Computed values

With WC, we obtain for a (001) slab of HgPd (space group P2$_1$3) (10.4 Å thick) (remark: doubtful: it includes the strain energy of another functional's geometry) a surface formation energy of 1.27 J/m2. With HSE06, we obtain for a (001)-oriented film of Ni$_2$Co$_5$ (roughly 11 Å in thickness, a {210} face of the cubic parent, outermost cobalt substituted with ruthenium) a theoretical VBM–CBM gap of 0.00 eV. Calculations on neutral Ca on the Se site (next to 3 Ca, 2 Sr and 1 Y) in YCa$_2$SrSe$_4$ (space group P2/m) (32-atom host supercell) with HSE06 yield a D(E) averaged from about 0.4 eV below to about 0.4 eV above E$_F$ of 0.344 states/eV per atom. With PBEsol, we obtain for Ga$_4$SrO$_7$ (space group C2/c) a theoretical maximum bandgap in the neighbourhood of the Fermi energy of 2.576 eV and a theoretical ε(lowest unoccupied) − ε(highest occupied) of 2.576 eV.